## TiO₂ (titanium dioxide) in Pnma
DFT-r2SCAN results
remark: doubtful: it includes the strain energy of another functional's geometry
energy relative to anatase: 74.43 meV atom⁻¹